When Sc on Mg's site next to Sc on Mg's site in MgO (space group Fm-3m) (charge +1, spin 1/2, about D2h symmetry, nucleus: Sc with 6 O at 2.11 to 2.17 Å, part of the defect and with the most spin, mean of 2 alike) is calculated with r2SCAN on HSE06 geometries, the N↑ − N↓ in the atom's Voronoi cell is 0.396 electrons.
We ran r2SCAN on HSE06 geometries on W on Hf's site next to interstitial H in monoclinic HfO2 (space group P21/c) (charge -1, spin 1, about C1 symmetry, nucleus: Hf with 7 O at 2.03 to 2.27 Å, 3.3 Å from the atom with the most spin) and found that its N↑ − N↓ in the atom's Voronoi cell is 0.006 electrons.
We ran r2SCAN on HSE06 geometries on a Rh interstitial (Rh(i)) in 4H-carborundum (4H polytype, charge +1, spin 1, about C3v symmetry, nucleus: C with 4 Si at 1.85 to 2.04 Å and 1 Rh at 2.19 Å, 2.19 Å from the atom with the most spin, mean of 3 alike) (remark: the ground state is unsure) and found that its N↑ − N↓ in the atom's Voronoi cell is 0.046 electrons.
We ran DD-PBE0 on HSE06 geometries on Cd on the Sn site (Cd(Sn)) in rutile stannic oxide (charge -1, spin 1/2, about C2h symmetry, nucleus: Sn with 6 O at 1.98 to 2.08 Å, 3.89 Å from the atom with the most spin, mean of 2 alike) and found that its N↑ − N↓ in the atom's Voronoi cell is 0.000 electrons.
When a B–B defect pair (B(Si)–B(Si)) in zircon-type hafnium orthosilicate (charge -1, spin 1/2, about C1 symmetry, nucleus: Hf with 8 O at 2.08 to 2.37 Å, 2.32 Å from the atom with the most spin) is calculated with HSE06 (remark: this charge is never the stable one), the N↑ − N↓ in the atom's Voronoi cell is -0.011 electrons, the atomic p spin population ρp (PAW sphere) is -0.001 electrons and the d contribution to the site's PAW-sphere spin magnetisation is -0.010 electrons.
We ran PBEsol on HSE06 geometries on F on O's site next to Si on Ge's site in α-quartz GeO2 (space group P3121) (charge 0, spin 1/2, about C1 symmetry, nucleus: Si with 1 F at 1.60 Å and 3 O at 1.60 to 1.62 Å, part of the defect, 3.58 Å from the atom with the most spin) (remark: this charge is never the stable one) and found that its N↑ − N↓ in the atom's Voronoi cell is 0.002 electrons.
When a Ge–Mg defect pair (Ge(Si)–Mg(Si)) in alpha-quartz silicon dioxide (space group P3221, No. 154) (charge -1, spin 1/2, about C1 symmetry, nucleus: Si with 4 O at 1.61 to 1.63 Å, 3.76 Å from the atom with the most spin) is calculated with PBEsol on HSE06 geometries (remark: HSE06, which gave the structure, may spread the hole too far), the N↑ − N↓ in the atom's Voronoi cell is 0.002 electrons.
We ran HSE06 on a Zr–H defect pair (Zr(Y)–H(i)) in cubic yttrium(III) oxide (charge -1, spin 1/2, on the Y site with 6 O at a mean 2.28 Å, about C1 symmetry, nucleus: Y with 6 O at 2.25 to 2.36 Å, 3.78 Å from the atom with the most spin) and found that its N↑ − N↓ in the atom's Voronoi cell is 0.063 electrons, its s-orbital spin population in the atom's PAW sphere is 0.001 electrons, its atomic p spin population ρp (PAW sphere) is 0.009 electrons, its d contribution to the site's PAW-sphere spin magnetisation is 0.031 electrons and its Nf↑ − Nf↓ in the atom's PAW sphere is 0.003 electrons.
We ran r2SCAN on HSE06 geometries on a Cu–Si defect pair (Cu(Zn)–Si(Zn)) in zincite (zinc(II) oxide) (charge +2, spin 1/2, about C1 symmetry, nucleus: Si with 4 O at 1.64 to 1.67 Å, part of the defect, 3.54 Å from the atom with the most spin) and found that its N↑ − N↓ in the atom's Voronoi cell is 0.000 electrons.
We ran PBEsol on HSE06 geometries on Sc on Hf's site next to interstitial H in HfZrO4 (space group Pc) (polar orthorhombic phase, Hf and Zr in alternate (001) planes, charge +1, spin 1/2, about C1 symmetry, nucleus: Sc with 7 O at 2.05 to 2.32 Å and 1 H at 2.28 Å, part of the defect, 2.15 Å from the atom with the most spin) and found that its N↑ − N↓ in the atom's Voronoi cell is -0.011 electrons.
When Sn on C's site next to a vacancy of C in C (space group Fd-3m) (charge 0, spin 1, about D3d symmetry, nucleus: Sn with 6 C at 2.09 Å, part of the defect, 2.09 Å from the atom with the most spin) is calculated with HSE06, the N↑ − N↓ in the atom's Voronoi cell is -0.004 electrons, the s-orbital spin population in the atom's PAW sphere is -0.042 electrons, the atomic p spin population ρp (PAW sphere) is -0.092 electrons, the d contribution to the site's PAW-sphere spin magnetisation is 0.238 electrons and the Nf↑ − Nf↓ in the atom's PAW sphere is 0.009 electrons.
When interstitial C in diamond-cubic Ge (space group Fd-3m) (at the measured lattice, charge +1, spin 1/2, about C2v symmetry, nucleus: Ge with 4 Ge at 2.43 to 2.45 Å, 3.44 Å from the atom with the most spin, mean of 4 alike) is calculated with HSE06, the N↑ − N↓ in the atom's Voronoi cell is 0.028 electrons, the s-orbital spin population in the atom's PAW sphere is 0.004 electrons, the atomic p spin population ρp (PAW sphere) is 0.015 electrons and the d contribution to the site's PAW-sphere spin magnetisation is 0.001 electrons.